{"compound": "β-Si3N4(0001) with NH2 and NH coverages of 6.0 and 6.0 nm⁻²", "system": "loss peak (mostly the antisymmetric N-H stretch of weakly hydrogen-bonded NH2 bonded to Si) in the infrared difference spectrum (after less before, reacting groups only, field normal to the surface, 20 cm-1 line width) of the step N-H* + SiPh(OMe)3 → N-SiPh(OMe)2* + MeOH, 1.5 nm² cell", "method": "r2SCAN+rVV10", "remark": "not checked against measurements; the product may have lower forms", "per-cell reduction in infrared intensity I_IR, from peak height as a single-line equivalent [km/mol]": 7.4}